| compound | space group | case | method | energy of substitution [eV] |
|---|---|---|---|---|
| CaAsSe3 | P1 | S substituting for As (site 1 of 2), 1 in 6 | PET-OMat-S (machine-learned potential) | 1.0 |